Simulation summary

When rhombohedral ordered Ga0.5Al0.5As0.5Sb0.5 (#160) (-2% equibiaxial strain in (0001)) is calculated with N12-SX, the calculated E_g is 0.34 eV. We ran PBEsol+D3(BJ) on tetragonal Cs2CaCl4 (#139) and found that its calculated lowest direct bandgap is 5.355 eV. When rhombohedral Al2CO (#166) is calculated with DFT-LDA, the electron band mass is 0.30 m0. When rhombohedral NaF3 (#166) is calculated with DFT (PBEsol), the ε_s is 23.7. We ran PET-MAD-S 1.6 (machine-learned potential) on cubic ScPdCuSn (#216) and found that its bulk elastic modulus is 109 GPa. We ran MS-PBEl on monoclinic KSnFI2 (#11) (-3% equibiaxial strain in (001)) and found that its calculated lowest direct bandgap is 2.950 eV. When tetragonal Al2CS (#115) is calculated with DFT (PBEsol), the electron band mass is 0.26 m0. We ran DFT (PBEsol) on rhombohedral ordered ZrS1.75Te0.25 (#160) (with the lattice vectors of Sn4S7Te) and found that its softest optical mode frequency at q = 0 (negative if unstable) is 57.71 1/cm.